Simulation summary

Within ωB97M-V/SMD//B3LYP-D4, the wet-etch step in which aqueous F⁻ breaks the Si-Ge bond of the SiGe cluster model SiH(GeH3)F-GeH3 (3 additional explicit water molecules, 1 M etchant, associative mechanism) (remark: this method missed its lab check; ωB97M-V's barriers for Ge and SiGe are far above those from measured etch rates) is found to have an overall free-energy barrier ΔG‡ (25 °C, largest climb from the reactants or any earlier minimum) of 36.7 kJ mol⁻¹, a log10 of the reaction rate per bond in 1/s from the Eyring equation at 25 °C with 1 M etchant of 6.4 and a per-bond log_10(k_TST/L mol⁻¹ s⁻¹) at 25 °C in the dilute limit of 6.4.
Within LC-ωPBE-D3(BJ)/SMD//B3LYP-D4, the aqueous cleavage of the Ga-N bond of [Ga(OH)3-NH2]⁻ (a cluster model of GaN in an alkali) by acid hydrolysis with H3O⁺ (microsolvated by 3 additional H2O, c(etchant) = 1 mol/L, bond hydrolysis) (remark: this method missed its lab check; the metal has fewer neighbors than in many solids, so may react far more easily than its film; the metal may hold too few waters; ωB97M-V's barriers on metals are below measured ones) is found to have an overall free-energy barrier ΔG‡ (25 °C, largest climb from the reactants or any earlier minimum) of 43.2 kJ mol⁻¹ and a log10 of the reaction rate per bond in 1/s from the Eyring equation at 25 °C with 1 M etchant of 5.2.
Within r2SCAN-D4/SMD//B3LYP-D4, Si–O bond cleavage in Si(OSiH3)2(OH)-OH (a cluster model of SiO2) by HF in aqueous solution (3 additional explicit water molecules, 1 M etchant, associative mechanism) (remark: this method missed its lab check) is found to have an overall free-energy barrier ΔG‡ (25 °C, largest climb from the reactants or any earlier minimum) of 48.5 kJ mol⁻¹ and a log10 of the reaction rate per bond in 1/s from the Eyring equation at 25 °C with 1 M etchant of 4.3.
Within ωB97M-V/SMD//B3LYP-D4, Si-H oxidation of SiHF2-H by HO2⁻(aq) (3 additional explicit water molecules, 1 M etchant, stepwise oxidation, alternative to the lowest pathway found) (remark: this method missed its lab check; rough, as a constrained structure stands in for a saddle; probably too high, as this functional overestimates saddles with a long O-O bond) is found to have an overall free-energy barrier ΔG‡ (25 °C, largest climb from the reactants or any earlier minimum) of 82.2 kJ mol⁻¹.
the aqueous cleavage of the Si-N bond of Si(NH2)3-NHSi(OH)3 (a cluster model of silicon nitride) by water (3 further explicit waters, in pure water, an alternative to the lowest path found, associative path) was studied in ωB97M-V/SMD//B3LYP-D4 (remark: this method missed its lab check; ωB97M-V's Si-N barriers are far below those from measured etch rates), where its overall free-energy barrier ΔG‡ (25 °C, largest climb from the reactants or any earlier minimum) equals 65.6 kJ mol⁻¹.
the Si-C hydrolysis step in acidic wet etching of low-k OSG (modeled by the Si(OH)3-CH3 cluster) with aqueous H3O⁺ (3 additional explicit water molecules, 1 M etchant, dissociative pathway) was studied in DLPNO-CCSD(T)/CBS//B3LYP-D4 plus ωB97M-V/SMD solvation (remark: this method missed its lab check; probably too high, as the hydronium must stay beside the bond), where its overall free-energy barrier ΔG‡ (25 °C, largest climb from the reactants or any earlier minimum) equals 185.5 kJ mol⁻¹ and its log10 of the reaction rate per bond in 1/s from the Eyring equation at 25 °C with 1 M etchant equals -19.7.
Within LC-ωPBE-D3(BJ)/SMD//B3LYP-D4, the nucleophilic cleavage of the Si–Si bond by HO2⁻(aq) (O–O intact) in the silicon model cluster Si(SiH3)2(OH)-SiH3 (3 additional explicit water molecules, 1 M etchant, associative mechanism) (remark: this method missed its lab check) is found to have an overall free-energy barrier ΔG‡ (25 °C, largest climb from the reactants or any earlier minimum) of 69.2 kJ mol⁻¹ and a log10 of the reaction rate per bond in 1/s from the Eyring equation at 25 °C with 1 M etchant of 0.7.
Within ωB97M-V/C-PCM//B3LYP-D4, the reaction of the SiO2 model cluster Si(OSiH3)F2-OSiH3 with OH⁻ and N(CH3)4⁺ in water that breaks the Si–O bond (3 additional explicit water molecules, 1 M preassociated etchant, associative pathway) (remark: this method missed its lab check) is found to have an overall free-energy barrier ΔG‡ (25 °C, largest climb from the reactants or any earlier minimum) of 62.2 kJ mol⁻¹ and a base-10 logarithm of the per-bond Eyring rate in s⁻¹ at 25 °C and a pre-associated etchant concentration of 1 mol L⁻¹ of 1.9.
Within LC-ωPBE-D3(BJ)/SMD//B3LYP-D4, the cleavage of the Si-N bond in Si(NH2)3-NH2 (a Si3N4 model cluster) by aqueous F⁻ (3 additional explicit water molecules, 1 M etchant, associative mechanism) (remark: this method missed its lab check; ωB97M-V's Si-N barriers are far below those from measured etch rates) is found to have an overall free-energy barrier ΔG‡ (25 °C, largest climb from the reactants or any earlier minimum) of 80.7 kJ mol⁻¹ and a log10 of the reaction rate per bond in 1/s from the Eyring equation at 25 °C with 1 M etchant of -1.3.
Within ωB97M-V/SMD//B3LYP-D4, the aqueous cleavage of the B-N bond of B(OH)2-NHB(NH2)2 (a cluster model of boron nitride) by HF (3 further explicit waters, etchant at 1 mol/L, associative path) (remark: this method missed its lab check) is found to have an overall free-energy barrier ΔG‡ (25 °C, largest climb from the reactants or any earlier minimum) of 59.5 kJ mol⁻¹, a log10 of the reaction rate per bond in 1/s from the Eyring equation at 25 °C with 1 M etchant of 2.4 and a per-bond log_10(k_TST/L mol⁻¹ s⁻¹) at 25 °C in the dilute limit of 2.4.
Within ωB97M-V/SMD//B3LYP-D4, the aqueous cleavage of the Si-P bond of SiH2(OH)-PH2 (a cluster model of phosphorus-doped silicon) by F⁻ (3 additional explicit water molecules, 1 M etchant, associative mechanism) (remark: this method missed its lab check) is found to have an overall free-energy barrier ΔG‡ (25 °C, largest climb from the reactants or any earlier minimum) of 41.4 kJ mol⁻¹, a log10 of the reaction rate per bond in 1/s from the Eyring equation at 25 °C with 1 M etchant of 5.5 and a per-bond log_10(k_TST/L mol⁻¹ s⁻¹) at 25 °C in the dilute limit of 5.5.
the aqueous cleavage of the Si-O bond of Si(C2H5)(OH)2-OSiH3 (a cluster model of a low-k film or a silane's monolayer) by HF with H3O⁺ (3 additional explicit water molecules, 1 M preassociated etchant, associative pathway) was studied in r2SCAN-D4/SMD//B3LYP-D4 (remark: this method missed its lab check), where its overall free-energy barrier ΔG‡ (25 °C, largest climb from the reactants or any earlier minimum) equals 60.6 kJ mol⁻¹ and its base-10 logarithm of the per-bond Eyring rate in s⁻¹ at 25 °C and a pre-associated etchant concentration of 1 mol L⁻¹ equals 2.2.
the aqueous cleavage of the Si-O bond of Si(C2H5)(OH)2-OSiH3 (a cluster model of a low-k film or a silane's monolayer) by HF (3 additional explicit water molecules, 1 M etchant, associative mechanism) was studied in PBE0-D3(BJ)/SMD//B3LYP-D4 (remark: this method missed its lab check), where its overall free-energy barrier ΔG‡ (25 °C, largest climb from the reactants or any earlier minimum) equals 69.1 kJ mol⁻¹ and its log10 of the reaction rate per bond in 1/s from the Eyring equation at 25 °C with 1 M etchant equals 0.7.
the aqueous cleavage of the Si-C bond of Si(OH)3-CH2SiH3 (a cluster model of SiC or SiCO) by HF2⁻ (6 further explicit waters, etchant at 1 mol/L, associative path) was studied in PBE0-D3(BJ)/SMD//B3LYP-D4 (remark: this method missed its lab check), where its overall free-energy barrier ΔG‡ (25 °C, largest climb from the reactants or any earlier minimum) equals 143.7 kJ mol⁻¹ and its log10 of the reaction rate per bond in 1/s from the Eyring equation at 25 °C with 1 M etchant equals -12.4.
Within r2SCAN-D4/SMD//B3LYP-D4, the F⁻-mediated aqueous-phase reaction of H2O with the silicon cluster model Si(SiH3)F2-SiH3 that breaks the Si–Si bond (with 3 extra explicit water molecules and 1 M etchant, via an associative route other than the lowest route identified) (remark: this method missed its lab check) is found to have an overall free-energy barrier ΔG‡ (25 °C, largest climb from the reactants or any earlier minimum) of 65.6 kJ mol⁻¹.
the wet-etch reaction in which HF in water breaks the Si-Si bond of silicon modeled as a Si(OH)3-SiH3 cluster (with 3 extra explicit water molecules and 1 M etchant, via an associative route other than the lowest route identified) was studied in ωB97M-V/C-PCM//B3LYP-D4 (remark: this method missed its lab check), where its overall free-energy barrier ΔG‡ (25 °C, largest climb from the reactants or any earlier minimum) equals 85.9 kJ mol⁻¹.